amorphous InGaZnO4 with a low mass density of 5.24 g cm⁻³, In atom (neighbours O at 2.09, 2.14, 2.15, 2.19, 2.25 and 2.36 Å; nearest metal Ga at 2.97 Å; 5.24 Å from the defect) at an O vacancy holding one H (charge 0; as H on metal; the missing O was bonded to 1 In and 2 Zn; nearest metals Zn at 1.6 Å, Zn at 2.0 Å, In at 2.1 Å, Zn at 3.8 Å and In at 4.0 Å) / r2SCAN meta-GGA (remark: a learned potential made the glass; it may ionize in a larger cell; this form is never the stable one in HSE06) / net s spin on the atom (in its PAW sphere) 0.009 electrons / net p spin on the atom (in its PAW sphere) 0.002 electrons / net d spin on the atom (in its PAW sphere) 0.001 electrons